When Pb3Si13 in R3m is calculated with r²SCAN+rVV10, the theoretical band gap is 0.00 eV.
When As3N5 in C2/c (at 5 gigapascals) is calculated with PET-OMAD-S+D3(BJ) (machine-learned potential), the volume is 14.2 Å³/atom.
When HfZr2TiS8 in C222 is calculated with WC, the theoretical band gap is 0.00 eV.
When Y4NO3 in Pm-3m is calculated with HSE06 hybrid DFT, the bulk modulus is 168 GPa.